Computed values

- β-Ga₂O₃, Ga vacancy next to Hf substituting for Ga (V(Ga)–Hf(Ga)), Ga sites: CN = 4 to O, d_avg = 1.84 Å, and CN = 4 to O, d_avg = 1.84 Å, M = 1 μB (q = -1), 0 μB (q = -2), metastable at q = -2: DD-r2SCAN (remark: it has rearranged away from the named sites; one charge is never the lowest (negative U); such values missed their lab check) Eem^vert (e⁻ capture, initial q = -1) 1.09 eV, vertical photoionization energy for electron emission from charge state -2 3.85 eV
- CuAu-type In₀.₅Ga₀.₅As, Ag substituting for Ga (Ag(Ga)), spin state with total moment 0 μB for defect charge 0 and 1 μB for defect charge -1: r²SCAN (remark: the spin is unsure; such energies were too low in their lab check) Eem^vert (e⁻ capture, initial q = 0) 0.17 eV, vertical photoionization energy for electron emission from charge state -1 0.25 eV, vertical emission energy for radiative capture of a hole by the defect in charge state -1 0.05 eV, vertical photoionization energy for hole emission from charge state 0 0.13 eV
- α-quartz SiO2 [P3221], As on Si's site next to C on O's site, net spin 1 μB at charge 0 and 0 μB at charge -1: r²SCAN (remark: it has rearranged away from the named sites; such energies were too low in their lab check) Eem^vert (e⁻ capture, initial q = 0) 1.01 eV, vertical photoionization energy for electron emission from charge state -1 3.41 eV, vertical emission energy for radiative capture of a hole by the defect in charge state -1 3.20 eV, vertical photoionization energy for hole emission from charge state 0 5.60 eV
- BN [F-43m], Cr on B's site, net spin 3 μB at charge 0 and 4 μB at charge -1: DD-r2SCAN (remark: such values missed their lab check) Eem^vert (e⁻ capture, initial q = 0) 1.37 eV, vertical photoionization energy for electron emission from charge state -1 2.57 eV, vertical emission energy for radiative capture of a hole by the defect in charge state -1 4.11 eV, vertical photoionization energy for hole emission from charge state 0 5.31 eV
- zinc-blende GaAs [F-43m], Sn on Ga's site next to a vacancy of As, net spin 1 μB at charge +1 and 0 μB at charge 0, in a metastable form at charge +1: r²SCAN (remark: one charge is never the lowest (negative U); such energies were too low in their lab check) Eem^vert (e⁻ capture, initial q = +1) 0.12 eV, vertical photoionization energy for hole emission from charge state +1 0.84 eV
- monoclinic ZrO₂ [P2₁/c, monoclinic], Pd substituting for Zr (Pd(Zr)), spin state with total moment 1 μB for defect charge -3 and 0 μB for defect charge -4: r²SCAN (remark: it has rearranged away from the named sites; a lower electronic state was found; the host also self-traps holes; such energies were too low in their lab check) vertical emission energy for radiative capture of a hole by the defect in charge state -4 1.95 eV
- rutile TiO2 [P42/mnm], vacancy of O, net spin 1 μB at charge +1 and 2 μB at charge 0: HISS (remark: depends on the cell's size; the host also self-traps holes; such values missed their lab check) vertical emission energy for radiative capture of a hole by the defect in charge state 0 2.32 eV
- wurtzite ZnO, Ir substituting for Zn (Ir(Zn)), spin state with total moment 0 μB for defect charge +3 and 1 μB for defect charge +2: HISS (remark: such values missed their lab check) Eem^vert (e⁻ capture, initial q = +3) 1.10 eV, vertical photoionization energy for hole emission from charge state +3 2.36 eV
- tetragonal SrTiO₃, Ag substituting for Ti (Ag(Ti)), spin state with total moment 1 μB for defect charge 0 and 2 μB for defect charge -1: r²SCAN (remark: one charge is never the lowest (negative U); depends on the cell's size; may include a distortion of the host itself; such energies were too low in their lab check) Eem^vert (e⁻ capture, initial q = 0) 0.75 eV, vertical photoionization energy for hole emission from charge state 0 1.55 eV
- InGaZnO₄ [P2/m, monoclinic], F interstitial next to Li substituting for Zn (Fᵢ–Li(Zn)), ordered cations, spin moment of 2 μB in the 0 charge state and 1 μB in the -1 charge state: HSE (remark: the same atoms are lower as another defect; such energies were too low in their lab check) Eem^vert (e⁻ capture, initial q = 0) 0.68 eV, vertical photoionization energy for hole emission from charge state 0 2.34 eV
- alpha-Al₂O₃, Au substituting for Al (Au(Al)), spin state with total moment 1 μB for defect charge -1 and 0 μB for defect charge -2: HISS (remark: such values missed their lab check) Eem^vert (e⁻ capture, initial q = -1) 2.75 eV, vertical photoionization energy for electron emission from charge state -2 6.26 eV, vertical emission energy for radiative capture of a hole by the defect in charge state -2 3.18 eV, vertical photoionization energy for hole emission from charge state -1 6.69 eV
- zinc-blende AlAs [F-43m], vacancy of Al, net spin 2 μB at charge -1 and 1 μB at charge -2: HSE (remark: the spin is unsure; such energies were too low in their lab check) Eem^vert (e⁻ capture, initial q = -1) 0.75 eV, vertical photoionization energy for electron emission from charge state -2 1.31 eV, vertical emission energy for radiative capture of a hole by the defect in charge state -2 0.77 eV, vertical photoionization energy for hole emission from charge state -1 1.34 eV
- monoclinic HfO₂ [P2₁/c, monoclinic], Cu interstitial next to La substituting for Hf (Cuᵢ–La(Hf)), spin-polarized, total moment 0 μB at charge state +2 and 1 μB at charge state +1, not the lowest-energy structure but a metastable one at charge state +1: r²SCAN (remark: such energies were too low in their lab check) Eem^vert (e⁻ capture, initial q = +2) 2.98 eV
- B1 MgO, N substituting for O (N(O)), spin state with total moment 1 μB for defect charge 0 and 0 μB for defect charge -1: r²SCAN (remark: such energies were too low in their lab check) Eem^vert (e⁻ capture, initial q = 0) 2.68 eV, vertical photoionization energy for electron emission from charge state -1 5.09 eV, vertical emission energy for radiative capture of a hole by the defect in charge state -1 0.60 eV, vertical photoionization energy for hole emission from charge state 0 3.02 eV
- diamond-cubic Ge, divacancy (V(Ge)–V(Ge)), spin state with total moment 2 μB for defect charge -2 and 1 μB for defect charge -3: HSE (remark: the spin is unsure; a lower electronic state was found; less sure for a partly filled level; such energies were too low in their lab check) Eem^vert (e⁻ capture, initial q = -2) 0.23 eV, vertical photoionization energy for electron emission from charge state -3 0.34 eV, vertical emission energy for radiative capture of a hole by the defect in charge state -3 0.46 eV, vertical photoionization energy for hole emission from charge state -2 0.57 eV
- 4H-SiC [P6₃mc, hexagonal], Sc substituting for Si next to O substituting for C (Sc(Si)–O(C)), at the h site of C and the k site of Si, spin moment 1 μB in charge state 0 and 0 μB in charge state -1: HISS (remark: such values missed their lab check) Eem^vert (e⁻ capture, initial q = 0) 0.09 eV, vertical photoionization energy for electron emission from charge state -1 1.44 eV, vertical emission energy for radiative capture of a hole by the defect in charge state -1 2.24 eV, vertical photoionization energy for hole emission from charge state 0 3.59 eV
- wurtzite GaN [P6₃mc, hexagonal], Ga vacancy next to Cd substituting for Ga (V(Ga)–Cd(Ga)), spin state with total moment 3 μB for defect charge -1 and 2 μB for defect charge -2: HSE (remark: the spin is unsure; the pair isn't bound at some charges; such energies were too low in their lab check) Eem^vert (e⁻ capture, initial q = -1) 0.96 eV, vertical photoionization energy for electron emission from charge state -2 1.99 eV, vertical emission energy for radiative capture of a hole by the defect in charge state -2 1.22 eV, vertical photoionization energy for hole emission from charge state -1 2.25 eV
- ordered Hf₀.₅Zr₀.₅O₂ [Pc, monoclinic], oxygen divacancy (V(O)–V(O)), Hf2Zr2-coordinated O site (⟨d⟩ 2.19 Å) and Hf2Zr2-coordinated O site (⟨d⟩ 2.19 Å), net magnetization 1 μB at charge +1, 0 μB at charge 0, charge +1 in a metastable form: DD-r2SCAN (remark: such values missed their lab check) Eem^vert (e⁻ capture, initial q = +1) 1.20 eV, vertical photoionization energy for electron emission from charge state 0 2.78 eV
- hexagonal La₂O₃ [P3̄m1, trigonal], Sb substituting for La (Sb(La)), spin-polarized, total moment 0 μB at charge state +2 and 1 μB at charge state +1, not the lowest-energy structure but a metastable one at charge state +1: DD-r2SCAN (remark: one charge is never the lowest (negative U); the host also self-traps holes; such values missed their lab check) vertical emission energy for radiative capture of a hole by the defect in charge state +1 1.20 eV, vertical photoionization energy for hole emission from charge state +2 5.58 eV
- c-Si, O interstitial next to Pt at a substitutional site (Oᵢ–Pt(Si)), spin state with total moment 1 μB for defect charge +1 and 0 μB for defect charge 0: HISS (remark: such values missed their lab check) Eem^vert (e⁻ capture, initial q = +1) 1.08 eV, vertical photoionization energy for electron emission from charge state 0 1.38 eV, vertical photoionization energy for hole emission from charge state +1 0.34 eV
- bixbyite In₂O₃ [Ia3̄, cubic], Ir substituting for In (Ir(In)), In site, CN = 6 (O), d_avg = 2.18 Å, M = 2 μB (q = +2), 1 μB (q = +1): DD-r2SCAN (remark: the host also self-traps holes; such values missed their lab check) vertical emission energy for radiative capture of a hole by the defect in charge state +1 0.82 eV, vertical photoionization energy for hole emission from charge state +2 2.44 eV
- ZnTe [F4̄3m, cubic], Sb substituting for Zn (Sb(Zn)), spin state with total moment 1 μB for defect charge 0 and 0 μB for defect charge -1: DD-r2SCAN (remark: such values missed their lab check) Eem^vert (e⁻ capture, initial q = 0) 0.26 eV, vertical photoionization energy for electron emission from charge state -1 1.50 eV, vertical emission energy for radiative capture of a hole by the defect in charge state -1 0.99 eV, vertical photoionization energy for hole emission from charge state 0 2.23 eV
- wurtzite AlN [P6₃mc, hexagonal], Sb substituting for N (Sb(N)), spin state with total moment 2 μB for defect charge +2 and 1 μB for defect charge +1: HISS (remark: the spin is unsure; such values missed their lab check) Eem^vert (e⁻ capture, initial q = +2) 4.14 eV, vertical photoionization energy for electron emission from charge state +1 5.57 eV, vertical emission energy for radiative capture of a hole by the defect in charge state +1 1.05 eV, vertical photoionization energy for hole emission from charge state +2 2.48 eV
- cubic ZnSe, Zn vacancy (V(Zn)), spin state with total moment 1 μB for defect charge -1 and 0 μB for defect charge -2: HSE (remark: such energies were too low in their lab check) Eem^vert (e⁻ capture, initial q = -1) 1.44 eV, vertical photoionization energy for hole emission from charge state -1 0.99 eV